{"formula": "praseodymium iron silicide PrFe2Si2", "sg": "I4/mmm, tetragonal", "xc": "r2SCAN", "number of 5d electrons per praseodymium atom in filled states": 2.5, "EF-referenced center of mass of the occupied Pr 5d partial DOS [eV]": -2.62, "number of 3d electrons per iron atom in filled states": 6.7, "EF-referenced center of mass of the occupied Fe 3d partial DOS [eV]": -2.65, "number of 3p electrons per silicon atom in filled states": 3.1, "EF-referenced center of mass of the occupied Si 3p partial DOS [eV]": -3.05}
{"formula": "yttrium rhodium antimonide Y2Rh2Sb", "sg": "Immm, orthorhombic", "xc": "r2SCAN", "ħω_p (intraband, unscreened) [eV]": 3.67, "lowest of the three principal unscreened plasma energies [eV]": 2.53, "lowest plasmon excitation energy [eV]": 13.39, "solar absorptivity of the opaque material [%]": 48, "visible light transmittance of a 10 nm film [%]": 25, "width of the hyperbolic frequency range [eV]": 0.11}
{"formula": "Th2H2TeS2", "sg": "R-3m", "xc": "r2SCAN+rVV10", "electron effective mass m* [m0]": 2.50}
{"formula": "Br2 Cl4 Cs2 Po1", "sg": "I4/mmm, tetragonal", "xc": "r2SCAN+rVV10", "calculated Eg^dir (with SOC) [eV]": 2.49}
{"formula": "silver cobalt selenide AgCoSe2", "sg": "C2/m, monoclinic", "xc": "r2SCAN", "interband absorption onset energy [eV]": 0.83, "solar absorptivity of the opaque material [%]": 58, "visible light transmittance of a 10 nm film [%]": 27, "width of the hyperbolic frequency range [eV]": 0.00, "mean imaginary dielectric constant ε₂ due to interband transitions at wavelengths of 800 to 2500 nm": 5.2}
{"formula": "Cr(PO4)(OH)", "sg": "P-1", "xc": "r2SCAN+U", "magnetization M [Bohr magnetons per atom]": 0.25}
{"formula": "W2Ir9Pd", "sg": "P4/mmm", "xc": "r2SCAN", "bulk resistivity times mean free path along the axis where the product is largest [×10⁻¹⁶ Ω m²]": 21.1}
{"formula": "Y-Ta-Pt compound Y2TaPt9", "sg": "P4/mmm, tetragonal", "xc": "r2SCAN", "DOS(EF) (with SOC) [per eV per atom]": 0.31, "E_coh with spin-orbit coupling [eV per atom]": 6.11}